Computed values

With r²SCAN, we obtain for hexagonal manganese monogermanide [P63/mmc, hexagonal] a calculated density of 6.50 g cm⁻³, a formation energy with respect to competing phases of 27 meV atom⁻¹, an E_coh of 3.68 eV/atom and a DOS at the Fermi level of 0.27 per eV per atom. With r2SCAN+rVV10, we obtain for half-Heusler ZrNiGe [F-43m, cubic] a calculated density of 7.42 g cm⁻³, a formation energy with respect to competing phases of -83 meV atom⁻¹ and an E_coh of 5.84 eV/atom. With r2SCAN+rVV10, we obtain for triclinic MgB3O3(OH)5·5H2O [P-1, triclinic] a calculated density of 1.94 g cm⁻³, a formation energy with respect to competing phases of -3 meV atom⁻¹ and an E_coh of 4.49 eV/atom. In experiments on it, the density is 1.86 g/cm³ (kurnakovite). With r²SCAN, we obtain for YN [P63/mmc] a calculated density of 4.98 g cm⁻³, a formation energy with respect to competing phases of 105 meV atom⁻¹ and an E_coh of 6.31 eV/atom. Experimentally, YN (Fm-3m) has a cohesive energy of 1197 kJ/mol (heats of formation). Experimentally, YN (cubic, Fm-3m) has a density of 5.9 g/cm³ (theoretical (fully dense) density). Calculations on CdI2-type hafnium disulfide with r2SCAN+D4 yield a calculated density of 5.89 g cm⁻³ and a formation energy with respect to competing phases of -90 meV atom⁻¹. Measurements on it find a density of 6.03 g/cm³. Calculations on tetragonal BiScSnO6 [P42nm, tetragonal] with r2SCAN+rVV10 yield a calculated density of 6.90 g cm⁻³, a formation energy with respect to competing phases of 24 meV atom⁻¹ and an E_coh of 5.15 eV/atom. With r²SCAN, we obtain for trigonal Hf2Ru5Ga2 [P-3m1, trigonal] a calculated density of 12.24 g cm⁻³, a formation energy with respect to competing phases of 97 meV atom⁻¹, an E_coh of 6.03 eV/atom and a DOS at the Fermi level of 0.57 per eV per atom. With r2SCAN+rVV10, we obtain for KNaSb(AsF6)F4 [P1] a calculated density of 3.52 g cm⁻³, a formation energy with respect to competing phases of 46 meV atom⁻¹ and an E_coh of 3.86 eV/atom.